With r2SCAN+rVV10, we obtain for Cu2MgSiSe2Te2 (C2) a volume of 24.4 Å3/atom.
Calculations on tetragonal Mg2NbAg3 (P4/mmm, no. 123) with DFT (r2SCAN) yield a resistivity ρ at 300 K of 11.8 micro-ohm cm.
With DFT-PBEsol, we obtain for monoclinic Sr2ZnCd3Ge2Si2 (C2, no. 5) a volume of 21.7 Å3/atom.
With DFT-PBEsol, we obtain for orthorhombic Cd2Hg3S3Se2 (Imm2, no. 44) (-2.4% biaxial strain parallel to (001)) a strain energy Es of 4.319 meV/atom and a half-trace of the in-plane stress tensor (compression negative) of -1.103 GPa.